Computed values

| compound | case | method | result |
|---|---|---|---|
| a 6-atom Fe cluster on W(110) | lowest heaped or upright form | r2SCAN+rVV10 | minimum intra-cluster Fe-Fe bond length 2.29 angstrom; distance to the nearest surface W atom 2.41 angstrom; q_B(cluster) 0.00 e; net Hirshfeld spin moment of the cluster 17.5 μB; cluster–support adhesion energy, E_adh (gas-phase cluster fixed in the adsorbed geometry as reference, positive for binding) 15.26 eV |
| Fe6 cluster adsorbed on graphene | lowest flat-lying form | r2SCAN+rVV10 | minimum intra-cluster Fe-Fe bond length 2.29 angstrom; distance to the nearest surface C atom 2.08 angstrom; q_B(cluster) 1.58 e; net Hirshfeld spin moment of the cluster 19.2 μB; cluster–support adhesion energy, E_adh (gas-phase cluster fixed in the adsorbed geometry as reference, positive for binding) 1.89 eV |